crystal & space group & system & theory & result \\
\hline
CuSr$_2$ (101) surface & I4/mcm, tetragonal & film thickness 12.9 Å & PBEsol+D3(BJ) & calculated band gap 0.0 eV \\
ordered Mg$_{0.25}$Zn$_{0.75}$S$_{0.5}$Se$_{0.5}$ & R3m, rhombohedral & neutral S vacancy (VS) (next to 1 Mg and 3 Zn), periodic cell with 32 atoms & TPSS & calculated largest gap near E$_F$ 1.951 eV; calculated HOMO-LUMO energy gap ΔE$_{HL}$ 1.951 eV \\